First-principles data

Formula  System  Theory  Calcium–carbon distance (centre to ligand) [angstrom]  Angle C-Ca-C [°]
gaseous CaMe2  name: dimethylcalcium  ωB97X-D3(BJ)  2.406  140